Calculated properties

Task: estimate the r2SCAN meta-GGA result for CaZn₂F₆ [P-31m].
Answer: Ca-site V_zz -0.43 ×10²¹ V/m², calcium electric field gradient (EFG) asymmetry parameter 0.00, magnitude of e²qQ/h at the Ca site 0.426 MHz, highest nuclear quadrupole resonance frequency of calcium 0.091 MHz, Zn-site V_zz 1.09 ×10²¹ V/m² and zinc electric field gradient (EFG) asymmetry parameter 0.00

Q: What does r2SCAN meta-GGA give for Ir₂MoGa [P4/mmm]?
A: The Mo-site V_zz is 2.43 ×10²¹ V/m², the molybdenum electric field gradient (EFG) asymmetry parameter is 0.00, the magnitude of e²qQ/h at the Mo site is 1.29 MHz, the highest nuclear quadrupole resonance frequency of molybdenum is 0.388 MHz, the Ga-site V_zz is -2.49 ×10²¹ V/m² and the gallium electric field gradient (EFG) asymmetry parameter is 0.00.

Task: estimate the r2SCAN+rVV10 result for CsPuCl14 [C2].
Answer: Cs-site V_zz -7.96 ×10²¹ V/m², cesium electric field gradient (EFG) asymmetry parameter 0.74, magnitude of e²qQ/h at the Cs site 0.660 MHz and highest nuclear quadrupole resonance frequency of cesium 0.133 MHz

Task: estimate the r2SCAN+rVV10 result for BaAuBi₂ [Cmcm].
Answer: Ba-site V_zz 1.19 ×10²¹ V/m², barium electric field gradient (EFG) asymmetry parameter 0.50, magnitude of e²qQ/h at the Ba site 6.79 MHz and highest nuclear quadrupole resonance frequency of barium 3.53 MHz

Q: What does r2SCAN meta-GGA give for CaGeP [P4/nmm]?
A: The Ca-site V_zz is 3.47 ×10²¹ V/m², the calcium electric field gradient (EFG) asymmetry parameter is 0.00, the magnitude of e²qQ/h at the Ca site is 3.42 MHz, the highest nuclear quadrupole resonance frequency of calcium is 0.733 MHz, the Ge-site V_zz is -15.9 ×10²¹ V/m² and the germanium electric field gradient (EFG) asymmetry parameter is 0.00.

Q: What does r2SCAN meta-GGA give for Hf₂TiNiPd₃As₄ [Pm]?
A: The Ti-site V_zz is -1.89 ×10²¹ V/m², the titanium electric field gradient (EFG) asymmetry parameter is 0.36, the magnitude of e²qQ/h at the Ti site is 11.3 MHz, the highest nuclear quadrupole resonance frequency of titanium is 2.38 MHz, the Ni-site V_zz is 3.54 ×10²¹ V/m² and the nickel electric field gradient (EFG) asymmetry parameter is 0.17.

Q: What does r2SCAN meta-GGA give for Nb₂RuZn₃ [P6₃/mmc]?
A: The Nb-site V_zz is 7.23 ×10²¹ V/m², the niobium electric field gradient (EFG) asymmetry parameter is 0.00, the magnitude of e²qQ/h at the Nb site is 55.9 MHz, the highest nuclear quadrupole resonance frequency of niobium is 9.32 MHz, the Ru-site V_zz is 2.82 ×10²¹ V/m² and the ruthenium electric field gradient (EFG) asymmetry parameter is 0.00.

Q: What does r2SCAN+U+rVV10 give for Cs₂MnGeCl₆ [Fm-3m]?
A: The Cs-site V_zz is 0.00 ×10²¹ V/m², the Mn-site V_zz is 0.00 ×10²¹ V/m², the Ge-site V_zz is -0.132 ×10²¹ V/m², the germanium electric field gradient (EFG) asymmetry parameter is 0.00, the magnitude of e²qQ/h at the Ge site is 0.626 MHz and the highest nuclear quadrupole resonance frequency of germanium is 0.104 MHz.

Q: What does r2SCAN meta-GGA give for Mg₂AgGa₂ [C2/m]?
A: The Ag-site V_zz is 7.09 ×10²¹ V/m² and the silver electric field gradient (EFG) asymmetry parameter is 0.28.

Q: What does r2SCAN meta-GGA give for YZn₃Ga₂ [Immm]?
A: The Y-site V_zz is 4.64 ×10²¹ V/m² and the yttrium electric field gradient (EFG) asymmetry parameter is 0.77.

Q: What does r2SCAN meta-GGA give for NiPd₃ [Pmm2]?
A: The Ni-site V_zz is 0.16 ×10²¹ V/m², the nickel electric field gradient (EFG) asymmetry parameter is 0.88, the magnitude of e²qQ/h at the Ni site is 0.613 MHz and the highest nuclear quadrupole resonance frequency of nickel is 0.343 MHz.

Task: estimate the r2SCAN meta-GGA result for CaGaSi [P-6m2].
Answer: Ca-site V_zz 0.82 ×10²¹ V/m², calcium electric field gradient (EFG) asymmetry parameter 0.00, magnitude of e²qQ/h at the Ca site 0.809 MHz, highest nuclear quadrupole resonance frequency of calcium 0.173 MHz, Ga-site V_zz 1.73 ×10²¹ V/m² and gallium electric field gradient (EFG) asymmetry parameter 0.00

Q: What does r2SCAN+U give for YNi7O12 [Im-3]?
A: The Y-site V_zz is 0.00 ×10²¹ V/m², the O-site V_zz is -11.7 ×10²¹ V/m², the oxygen electric field gradient (EFG) asymmetry parameter is 0.31, the magnitude of e²qQ/h at the O site is 7.25 MHz and the highest nuclear quadrupole resonance frequency of oxygen is 2.14 MHz.

Task: estimate the r2SCAN+rVV10 result for NaYSn₂Cl₈ [P2/m].
Answer: Sn-site V_zz -3.90 ×10²¹ V/m² and tin electric field gradient (EFG) asymmetry parameter 0.50

Q: What does r2SCAN meta-GGA give for Cu₂Ga₂TeS₃ [C2]?
A: The Cu-site V_zz is 1.90 ×10²¹ V/m², the copper electric field gradient (EFG) asymmetry parameter is 0.23, the magnitude of e²qQ/h at the Cu site is 10.1 MHz, the highest nuclear quadrupole resonance frequency of copper is 5.10 MHz, the Ga-site V_zz is 0.78 ×10²¹ V/m² and the gallium electric field gradient (EFG) asymmetry parameter is 0.19.

Q: What does r2SCAN+rVV10 give for C12H12N2OS [P21]?
A: The O-site V_zz is 16.1 ×10²¹ V/m², the oxygen electric field gradient (EFG) asymmetry parameter is 0.59, the magnitude of e²qQ/h at the O site is 9.96 MHz, the highest nuclear quadrupole resonance frequency of oxygen is 2.82 MHz, the S-site V_zz is 21.1 ×10²¹ V/m² and the sulfur electric field gradient (EFG) asymmetry parameter is 0.58.

Task: estimate the r2SCAN+rVV10 result for RbAgAl2I8 [P-3].
Answer: Al-site V_zz -0.146 ×10²¹ V/m², aluminum electric field gradient (EFG) asymmetry parameter 0.00, magnitude of e²qQ/h at the Al site 0.517 MHz and highest nuclear quadrupole resonance frequency of aluminum 0.155 MHz

Task: estimate the r2SCAN+rVV10 result for NaAgThBr6 [P42nm].
Answer: Th-site V_zz -3.77 ×10²¹ V/m², thorium electric field gradient (EFG) asymmetry parameter 0.74, magnitude of e²qQ/h at the Th site 284 MHz and highest nuclear quadrupole resonance frequency of thorium 78.4 MHz

Q: What does r2SCAN meta-GGA give for Ba₂SnO₂Se₂ [I4/mmm]?
A: The Ba-site V_zz is 8.99 ×10²¹ V/m², the barium electric field gradient (EFG) asymmetry parameter is 0.00, the magnitude of e²qQ/h at the Ba site is 51.3 MHz, the highest nuclear quadrupole resonance frequency of barium is 25.6 MHz, the Sn-site V_zz is -12.4 ×10²¹ V/m² and the tin electric field gradient (EFG) asymmetry parameter is 0.00.

Q: What does r2SCAN meta-GGA give for CsRbCd2F6 [P4/mmm]?
A: The Cs-site V_zz is -0.119 ×10²¹ V/m², the cesium electric field gradient (EFG) asymmetry parameter is 0.00, the magnitude of e²qQ/h at the Cs site is 0.0099 MHz, the highest nuclear quadrupole resonance frequency of cesium is 0.0021 MHz, the Rb-site V_zz is 0.114 ×10²¹ V/m² and the rubidium electric field gradient (EFG) asymmetry parameter is 0.00.

Q: What does r2SCAN+rVV10 give for FeC4PH12Br4 [F-43m]?
A: The Fe-site V_zz is 0.018 ×10²¹ V/m², the iron electric field gradient (EFG) asymmetry parameter is 0.00, the C-site V_zz is 1.11 ×10²¹ V/m², the carbon electric field gradient (EFG) asymmetry parameter is 0.00, the P-site V_zz is 0.009 ×10²¹ V/m² and the phosphorus electric field gradient (EFG) asymmetry parameter is 0.00.

Q: What does r2SCAN+rVV10 give for Rb2NpPu2S6 [C2/m]?
A: The Rb-site V_zz is -4.92 ×10²¹ V/m², the rubidium electric field gradient (EFG) asymmetry parameter is 0.10, the magnitude of e²qQ/h at the Rb site is 15.9 MHz and the highest nuclear quadrupole resonance frequency of rubidium is 7.95 MHz.

Task: estimate the r2SCAN meta-GGA result for BaAs2O6 [C2/c].
Answer: Ba-site V_zz 9.62 ×10²¹ V/m², barium electric field gradient (EFG) asymmetry parameter 0.34, magnitude of e²qQ/h at the Ba site 54.9 MHz and highest nuclear quadrupole resonance frequency of barium 28.0 MHz

Q: What does r2SCAN meta-GGA give for Fr₂SrP₂O₇ [C2/c]?
A: The P-site V_zz is 6.72 ×10²¹ V/m² and the phosphorus electric field gradient (EFG) asymmetry parameter is 0.04.